{"compound": "TlGeI3", "space_group": "Pnma", "method": "r2SCAN and r2SCAN+rVV10", "static εr": 43.8}
{"compound": "Na2LuMoO4(PO4)", "space_group": "Ibca", "method": "r2SCAN meta-GGA", "mean onsite force constant of the sodium atoms [N/m]": 37, "mean onsite force constant of the lutetium atoms [N/m]": 257, "mean onsite force constant of the molybdenum atoms [N/m]": 982, "mean onsite force constant of the phosphorus atoms [N/m]": 1040, "mean onsite force constant of the oxygen atoms [N/m]": 300}
{"compound": "Sr6YRh(BO3)6", "space_group": "R-3", "system": "at 600 K", "method": "r2SCAN meta-GGA", "median MFP of heat-carrying phonons [nm]": 10, "median vg of heat-carrying phonons [km/s]": 3.0, "median lifetime of heat-carrying phonons [ps]": 2.7}
{"compound": "In2Se3 (indium sesquiselenide)", "space_group": "I41md", "method": "r2SCAN+rVV10", "upper limit of the phonon spectrum [cm⁻¹]": 255, "maximum ωLO(Γ) [cm⁻¹]": 255, "mean phonon frequency [cm⁻¹]": 132, "Debye temperature ΘD based on the mean phonon frequency ⟨ω⟩ [K]": 253, "largest gap in the phonon spectrum [cm⁻¹]": 22, "phonon zero-point energy EZP [meV/atom]": 24.6}
{"compound": "Ba2ZnSe3", "space_group": "Pnma", "method": "r2SCAN+rVV10", "mean onsite force constant of the barium atoms [N/m]": 71, "mean onsite force constant of the zinc atoms [N/m]": 81, "mean onsite force constant of the selenium atoms [N/m]": 82}
{"compound": "InGaN2", "space_group": "I-42d", "method": "r2SCAN meta-GGA", "u_rms of In along c at 298 K [Å]": 0.070, "rms displacement of In perpendicular to c at 298 K [Å]": 0.066, "u_rms of Ga along c at 298 K [Å]": 0.064, "rms displacement of Ga perpendicular to c at 298 K [Å]": 0.063, "u_rms of N along c at 298 K [Å]": 0.071, "rms displacement of N perpendicular to c at 298 K [Å]": 0.069}
{"compound": "SrTe2", "space_group": "I4/mcm", "system": "at T = 300 K", "method": "r2SCAN+rVV10", "third- to second-order force ratio F3/F2 in percent at classical thermal displacements": 22, "four-phonon share of heat-carrying phonon scattering in per cent": 8, "tunnelling contribution as a percentage of thermal conductivity": 5}
{"compound": "MnP-type palladium monogermanide", "method": "r2SCAN meta-GGA", "thermal pressure coefficient along the a axis at room temperature [MPa/K]": 5.1, "thermal pressure slope ∂Pth/∂T along b at room temperature [MPa/K]": 4.3, "c-axis thermal pressure coefficient at room temperature [MPa/K]": 5.6}